Simulation summary

According to LDA, Ba2 O1 S1 in R-3m has a lowest ω_opt(Γ) (< 0 if imaginary) of 70.90 cm-1.

At the r2SCAN level, Ga2 La1 Lu1 Zr1 in I-4m2 (at 2 GPa) (remark: without LO-TO splitting) shows a maximum zone-center phonon frequency (no LO-TO splitting) of 219 cm-1.

According to HSE06, TiNbCAs in P-6m2 has a near-Fermi-level density of states (DOS, window half-width ≈ 0.2 eV) of 0.216 states/eV per atom.

According to r2SCAN, Cr1 F6 Sr1 in P312 (remark: without LO-TO splitting) has a maximum zone-center phonon frequency (no LO-TO splitting) of 623 cm-1.

At the WC level, Au2 Ca1 Mg1 Sn1 in F222 shows a near-Fermi-level density of states (DOS, window half-width ≈ 0.4 eV) of 0.490 states/eV per atom.

According to HSE06, Ga1 Gd3 O6 in R3 has a G_Hill of 58.48 GPa, an isotropic Young's modulus in the Voigt–Reuss–Hill (VRH) scheme of 154.7 GPa, an ω_max(Γ) of the simulation cell of 620.0 cm-1, a largest atomic spin magnetic moment of 6.939 μB, a formation energy referenced to the R-3c phases of Ga2O3 and Gd2O3 of 68.67 meV per atom and an isotropic Poisson ratio (VRH) of 0.323.

According to HSE06, TiVGe in P4/nmm has a computed energy band gap of 0.00 eV.

According to EAM (force field), Cu1 Mo3 in Immm (remark: doubtful: it relaxed to a cell whose proportions differ from the given one's by over 8%) has a lowest ω_opt(Γ) (< 0 if imaginary) of 143.8 cm-1.